Task: estimate the Boltzmann equation in r2SCAN+rVV10, with Hg's mass set to 112.4 result for ordered Hg₀.₅Zn₀.₅Se₀.₅S₀.₅ (space group R3m) (temperature: 300, mass of: Hg, mass: 112.4).
Answer: directionally averaged κL at 300 K from the r2SCAN phonon BTE with one element's mass altered 1.80 W/(m·K), maximum directional κL at 300 K from the r2SCAN phonon Boltzmann transport equation with one element's mass modified 2.04 W/(m·K), lowest directional κL at 300 K (r2SCAN, phonon BTE, mass of one element altered) 1.31 W/(m·K), lattice thermal conductivity anisotropy κ_max/κ_min at 300 K with one element's mass changed (BTE, r2SCAN) 1.55, orientationally averaged lattice thermal conductivity κl at 300 K with monoisotopic elements and mass substitution on one species (Peierls–Boltzmann equation, r2SCAN) 1.81 W/(m·K) and average frequency-normalised phonon broadening at 300 K from Boltzmann transport in r2SCAN with a modified mass for one element 5.26 %

Q: What does DFT-r2SCAN give for Ni₇Cu (space group Fm3̄m)?
A: The max. atomic moment is 0.81 μ_B, the Js is 0.64 T, the spin polarization ratio at the Fermi energy (absolute value) is 73 % and the energy gain of the FM state over the most stable alternative spin configuration is 54 meV per magnetic atom.